DFT results

the gas-phase dissociative ionization e⁻ + SnCl4(NHMe2) → SnCl3(NHMe2)⁺ + Cl + 2 e⁻ was studied in ωB97M-V//ωB97X-D3(BJ) (remark: not checked against measurements), where its thermodynamic energy threshold E_thr at 0 K equals 10.07 eV.
the gas-phase dissociative electron attachment e⁻ + GeMe3(SiCl3) → GeMe3 + SiCl3⁻ was studied in ωB97M-V//ωB97X-D3(BJ) (remark: not checked against measurements), where its thermodynamic energy threshold E_thr at 0 K equals 0.35 eV.
the appearance of Bi⁺ from gas-phase BiF under electron impact (co-products: F + 2 e⁻) was studied in ωB97M-V//ωB97X-D3(BJ) (remark: not checked against measurements; an atom's spin-orbit lowering may be too small), where its thermodynamic energy threshold E_thr at 0 K equals 11.18 eV.
the gas-phase dissociative ionization e⁻ + GeCl2(NCMe) → GeCl(NCMe) + Cl⁺ + 2 e⁻ (NCMe: acetonitrile) was studied in B2GP-PLYP-D3(BJ)//ωB97X-D3(BJ) (remark: not checked against measurements), where its thermodynamic energy threshold E_thr at 0 K equals 16.89 eV.
Within B2GP-PLYP-D3(BJ)//ωB97X-D3(BJ), H⁻ formation from gaseous SbHBr₂ by electron-induced ion-pair dissociation, leaving SbBr₂⁺ (remark: not checked against measurements) is found to have a thermodynamic energy threshold E_thr at 0 K of 10.02 eV.
the appearance of F⁺ from gaseous CH₂FCHF under electron impact (co-products: CH₂FCH + 2 e⁻) (parent molecule: 1,2-difluoroethyl radical) was studied in PBE0-D3(BJ)//ωB97X-D3(BJ) (remark: not checked against measurements; a ground state's spin is unsure), where its thermodynamic energy threshold E_thr at 0 K equals 22.60 eV.
Within PBE0-D3(BJ)//ωB97X-D3(BJ), the gas-phase dissociative ionization e⁻ + BMeEt → BEt⁺ (rearranged) + CH3 + 2 e⁻ (remark: not checked against measurements) is found to have a thermodynamic energy threshold E_thr at 0 K of 11.66 eV.
the gas-phase dissociative electron attachment e⁻ + AlH2(hmds) → AlH(hmds) + H⁻ (hmds: bis(trimethylsilyl)amido) was studied in B2GP-PLYP-D3(BJ)//ωB97X-D3(BJ) (remark: not checked against measurements), where its thermodynamic energy threshold E_thr at 0 K equals 3.02 eV.
Within r2SCAN-D4//ωB97X-D3(BJ), the gas-phase dissociative electron attachment e⁻ + ZrCp(NMe2) → Zr(NMe2) + Cp⁻ (remark: not checked against measurements; a ground state's spin is unsure) is found to have a thermodynamic energy threshold E_thr at 0 K of 2.79 eV.
Within ωB97M-V//ωB97X-D3(BJ), the gas-phase dissociative electron attachment e⁻ + InMeI → InMe + I⁻ (remark: not checked against measurements) is found to have a thermodynamic energy threshold E_thr at 0 K of -1.34 eV.
the gas-phase dissociative electron attachment e⁻ + pyrrolidine → NC4H8 + H⁻ was studied in ωB97M-V//ωB97X-D3(BJ) (remark: not checked against measurements), where its thermodynamic energy threshold E_thr at 0 K equals 3.06 eV.
Within ωB97M-V//ωB97X-D3(BJ), the gas-phase dissociative ionization e⁻ + GeMe(SiH3) → Ge(SiH3)⁺ + CH3 + 2 e⁻ (remark: not checked against measurements) is found to have a thermodynamic energy threshold E_thr at 0 K of 10.09 eV.